Formula  Space group  Case  Theory  Remark  Result
tetragonal dinickel boride  I4/mcm, no. 140  C-for-B substitution, on 1 of 8 sublattice sites  WC  doubtful: it includes the strain energy of another functional's geometry  substitution energy 2.3 eV
GeP  C2/m  sheet, 1 layer  PBE+rVV10L  doubtful: the result may owe much to the strain of another method's geometry  E_vac − E_CBM 4.2 eV
monoclinic S5TeW3  Cm, no. 8  two-dimensional structure, 1-layer  LDA  doubtful  E_vac − E_VBM 5.0 eV
tetragonal Ge2N4Sn  I-42d, no. 122  -  PBEsol  -  isotropic shear modulus μ (Hill approximation) 70.60 GPa; polycrystalline Young's modulus (Hill) 181.2 GPa; highest Γ-point phonon frequency of the simulation cell 809.3 1/cm; E_mix (ref. Sn3N4 and Ge3N4, both I-43d) 12.83 meV atom⁻¹; isotropic Poisson ratio (VRH) 0.283; Vickers hardness HV from an empirical formula 10.66 GPa
Li3AlGa2S3Se3  Cm  (010) surface, 5.5 Å film  r2SCAN  -  E_vac − E_VBM 5.3 eV
tetragonal FeMn (101)  P4/mmm, no. 123  11.9 Å thick layer  LDA  doubtful  near-Fermi-level density of states (DOS, window half-width ≈ 0.2 eV) 1.363 states/eV per atom
rhombohedral N4NbTi2Zr  R3m, no. 160  -  PBEsol  -  volume per atom 10 Å³ per atom
monoclinic N3NbTa5  Cm, no. 8  -  PET-OMAD-S (machine-learned potential)  -  formation energy -1.1 eV per atom